Calculated properties

GaFeMn3S6 [C2]
functional: r2SCAN meta-GGA
formation enthalpy: -0.90 eV atom⁻¹